DFT results

We ran r2SCAN+rVV10 with HSE06 band edges on Pnma SrH2(001) on Pnma CaH2(100), fit 2 and found that its Ev(SrH₂) - Ev(CaH₂) is -0.475 eV and its Ec(SrH₂) - Ec(CaH₂) is -0.394 eV.
When orthorhombic FeP₂(001) deposited on orthorhombic LaRhO₃(110), coincidence cell 2 is calculated with r2SCAN+rVV10 with HSE06 band edges, the Ev(FeP₂) - Ev(LaRhO₃) is 1.09 eV and the Ec(FeP₂) - Ec(LaRhO₃) is 0.554 eV.
We ran r2SCAN+rVV10 with HSE06 band edges on rhombohedral RbLaO₂(101̄1) deposited on orthorhombic CaBr₂(100), coincidence cell 3 and found that its Ev(RbLaO₂) - Ev(CaBr₂) is 1.49 eV and its Ec(RbLaO₂) - Ec(CaBr₂) is 0.355 eV.
We ran r2SCAN+rVV10 with HSE06 band edges on monoclinic Ta₂O₅(111) deposited on monoclinic LaVO₄(001) and found that its Ev(Ta₂O₅) - Ev(LaVO₄) is 0.957 eV and its Ec(Ta₂O₅) - Ec(LaVO₄) is 0.525 eV.
We ran r2SCAN+rVV10 with HSE06 band edges on tetragonal MgGeAs₂(110) deposited on tetragonal AgAlSe₂(110) and found that its Ev(MgGeAs₂) - Ev(AgAlSe₂) is 0.791 eV and its Ec(MgGeAs₂) - Ec(AgAlSe₂) is -0.00828 eV.
We ran r2SCAN+rVV10 with HSE06 band edges on Pm-3m CsPbF3(110) on I4/mmm Ca4Sb2O(001), fit 2 and found that its Ev(CsPbF₃) - Ev(Ca₄Sb₂O) is -1.86 eV and its Ec(CsPbF₃) - Ec(Ca₄Sb₂O) is -0.468 eV.
When F-43m BAs(110) on P-4m2 AlGaAs2(100) [zincblende (110)], fit 2 is calculated with r2SCAN+rVV10 with HSE06 band edges, the Ev(BAs) - Ev(AlGaAs₂) is 0.863 eV and the Ec(BAs) - Ec(AlGaAs₂) is 0.867 eV.
When P-3m1 HfS2(0001) on Fm-3m ZrO2(111) is calculated with r2SCAN+rVV10 with HSE06 band edges, the Ev(HfS₂) - Ev(ZrO₂) is 0.514 eV and the Ec(HfS₂) - Ec(ZrO₂) is -2.63 eV.